First-principles data

We ran DFT-PBEsol on trigonal lanthanum lutetium oxide (P3m1) and found that its calculated direct band gap is 4.331 eV. In experiments on LaLuO3 (perovskite, Pnma), the optical gap is 5.6 eV. We ran DFT-HSE06 on rhombohedral Al₇As₃Bi₄ (R3m) and found that its calculated direct band gap is 0.239 eV. When hexagonal RbTe (P6̄2m) is calculated with DFT-r2SCAN, the calculated direct band gap is 1.229 eV. When NaHg2GaS4 (I-42m) is calculated with DFT-HSE06, the calculated direct band gap is 1.755 eV. We ran mBEEF on triclinic C₇H₅Br₂NO₂ (P1̄) and found that its calculated direct band gap is 3.082 eV. When Al3Ga4P6As (R3m) is calculated with DFT-HSE06, the calculated direct band gap is 2.282 eV. We ran DFT (LDA) on orthorhombic arsenious sulfide (Pnma) and found that its calculated direct band gap is 1.033 eV. In the lab, As2S3 (phase not stated) shows a smallest direct gap of 2.8 eV (single crystal, absorption). We ran HSE06@PBE on ferruccite (sodium borofluoride) (Cmcm) (+2.4% uniaxial deformation along [001]) and found that its calculated direct band gap is 10.51 eV. We ran DD-RSH-CAM on tetragonal CaHfN₂ (P4/nmm) and found that its calculated direct band gap is 3.118 eV. We ran DD-r²SCANH on tetragonal O₆Pb₂SnZr (P4/mmm) and found that its calculated direct band gap is 3.931 eV and its median ħω of optical transitions is 7.580 eV. When orthorhombic Hf₂O₈SiTi (Cmm2) (-3% isotropic strain within the (001) plane) is calculated with GLLB-SC, the calculated direct band gap is 4.497 eV. When monoclinic Al₂As₅BGaIn (Cm) is calculated with DFT-PBEsol, the calculated direct band gap is 0.374 eV. When monoclinic Cd₂Pb₂SSe₃ (Cm) is calculated with DFT-HSE06, the calculated direct band gap is 1.378 eV. We ran mBEEF on monoclinic Al₂As₈Ga₅In (C2) (under 4.5 GPa pressure) and found that its calculated direct band gap is 1.366 eV. When triclinic BrCl₃O₄Pb₄Sr₂ (P1) (-3% isotropic strain within the (001) plane) is calculated with DFT (LDA), the calculated direct band gap is 2.170 eV. We ran DFT (LDA) on monoclinic BrI₂ (C2) (+0.5% uniaxial deformation along [100]) and found that its calculated direct band gap is 1.371 eV.